According to r2SCAN on r2SCAN+rVV10 geometries, a surface Al atom (bonded to F and 3 N; 1.7 Å below the adsorbate-free surface's top heavy atom) beside intact adsorbed AlMe2Cl on AlN(0001) surface with three F atoms per four surface Al atoms (adsorbate coverage of 1.00 per nm²) (remark: the slab has an unscreened polarization field; at best metastable, as a reacted form is lower; a bond of the surface opens) has a Bader charge of Al (ground state) of 2.43 e and a Bader charge of Al (with the core hole, counting its charge) of 2.77 e.
According to r2SCAN on r2SCAN+rVV10 geometries, a surface Al atom (bonded to 8 Al, and to W of the adsorbate; 0.1 Å below the adsorbate-free surface's top heavy atom; one of 3 alike) beside the adsorbed product of the step W(CO)5* → W(CO)4* + CO* (earlier: W(CO)6 dissociates at its bond to CO) on clean Al(111) surface (adsorbate coverage of 0.91 per nm²) (remark: the product may have lower forms) has a Bader charge of Al (ground state) of 0.42 e, a Bader charge of Al (with the core hole, counting its charge) of -1.39 e and a range of the initial-state Al 2p3/2 shifts over the like atoms (highest less lowest) of 0.30 eV.